PBEsol run on La₂Y₂O in P4/mmm, Gd at the Y position (14-fold site), 1 out of 12 finished: electronic DOS in a window of about ±0.4 eV centered on the Fermi energy = 1.002 states/eV per atom, spin polarisation near the Fermi level = -2.21 %, total spin magnetic moment of the cell = 7.141 Bohr magnetons, maximum local spin moment = 6.934 Bohr magnetons
MVS run on Co4PdNi in P-6m2, neutral Pd vacancy, 54-atom cell finished: electronic DOS in a window of about ±0.4 eV centered on the Fermi energy = 0.826 states/eV per atom, spin polarisation near the Fermi level = -67.70 %, maximum local spin moment = 1.923 Bohr magnetons